Calculated properties

Calculations on tetragonal RuTaO4 [No. 109] with r2SCANh yield a calculated band gap of 1.36 eV.
With an optimally tuned hybrid with spin-orbit coupling, we obtain for monoclinic Mg6Se5S [No. 12] a calculated band gap of 3.38 eV.
Calculations on tetragonal Ni3Ir [No. 139] with r²SCAN yield a calculated band gap of 0.00 eV.
Calculations on monoclinic LaSb3S6 [No. 11] with DD-r2SCANH with spin-orbit coupling yield a calculated band gap of 1.79 eV.
With HSE, we obtain for orthorhombic SrSnO3 [Pnma] a calculated band gap of 3.52 eV. When SrSnO3 (Pnma) is measured, the band gap is 4.27 eV (orthorhombic perovskite, indirect).
With r²SCAN, we obtain for tetragonal Rh2ZnAl [No. 123] a calculated band gap of 0.00 eV.
Calculations on Al2GeS [I-42d] with r2SCANh yield a calculated band gap of 1.92 eV.
With r²SCAN, we obtain for monoclinic Co4B3 [No. 15] a calculated band gap of 0.00 eV.
With HSE, we obtain for trigonal TlGa32Al15O72 [No. 143] a calculated band gap of 4.88 eV.
Calculations on orthorhombic Cd4BeTe5 [No. 44] with r2SCAN+rVV10 yield a calculated band gap of 1.45 eV.
With r²SCAN, we obtain for orthorhombic ZrP4O12 [No. 60] a calculated band gap of 5.03 eV.
Calculations on monoclinic ordered Hf2.5Zr0.5N2 [No. 12] with r2SCAN+rVV10 yield a calculated band gap of 0.00 eV.